First-principles data

Calculations on In6PSb5 (space group Pmm2) with HSE06 yield a calculated band gap E_g of 0.19 eV.